Calculated properties

Q: What does LDA give for 1T-VS2 (at 6 GPa)?
A: The N(E) within ~0.2 eV of EF is 0.633 states/eV per atom and the mean Fermi speed is 3.719 10⁵ m/s.

Q: What does HSE06 give for TaAu6Sb (tantalum gold antimonide) [P4/mmm]?
A: The N(E) within ~0.2 eV of EF is 0.590 states/eV per atom, the C11 is 128.5 GPa, the C12 is 139.9 GPa, the C13 is 129.0 GPa, the C33 is 130.3 GPa and the C44 is 7.79 GPa.

Q: What does r²SCAN give for La2CoAg intermetallic [P21/m] (+1.5% uniaxial strain along [010])?
A: The N(E) within ~0.2 eV of EF is 0.691 states/eV per atom.

Task: estimate the LDA result for Hf4MnFe3 intermetallic [P4/mmm] (at 2 GPa).
Answer: N(E) within ~0.2 eV of EF 0.648 states/eV per atom and largest local spin magnetic moment μ_spin 0.000 Bohr magnetons